Simulation summary

With r2SCAN+rVV10, we obtain for W₃S₄Se₂ (Cm) (remark: doubtful: it includes the strain energy of another functional's geometry) a formation energy per atom of -0.84 eV/atom.

Calculations on a (0001)-oriented C40 HfSn₂ surface (7.7 Å film) with GGA-PBE yield a calculated band gap Eg of 0.00 eV.